Q: What does SCAN+rVV10 give for tetragonal Pb2TiTaO6 in P4/mmm?
A: The computed VBM–CBM gap is 0.00 eV.